DFT results

Sc2ZrGaO (space group P4/mmm) was studied in r²SCAN, where its field gradient Vzz (Sc) equals 4.05 ×10²¹ V/m², its field gradient's asymmetry (Sc) equals 0.92, its quadrupole coupling size (Sc) equals 21.5 MHz, its highest NQR line (Sc) equals 4.20 MHz, its field gradient Vzz (Zr) equals -2.34 ×10²¹ V/m² and its field gradient's asymmetry (Zr) equals 0.00.
Within r²SCAN, TlInF4 (space group C2/c) is found to have a mean Bader basin volume (Tl) of 28.7 Å³, a mean Bader basin volume (In) of 11.2 Å³ and a mean Bader basin volume (F) of 15.2 Å³.